{"formula": "Sn4H8N2S2", "sg": "C2/c, no. 15", "xc": "r2SCAN+rVV10", "formation energy [eV per atom]": 0.20}
{"formula": "Sc4Sb3Se", "sg": "Cmmm, no. 65", "xc": "r2SCAN", "formation energy [eV per atom]": -1.30}
{"formula": "LiAg3Cd2Ge2S4Se4", "sg": "C2, no. 5", "xc": "PBEsol", "formation energy [eV per atom]": -0.42}
{"formula": "C12Cl8N4O2", "sg": "C2/m, no. 12", "xc": "LDA", "remark": "doubtful: it includes the strain energy of another functional's geometry", "formation energy [eV per atom]": -0.08}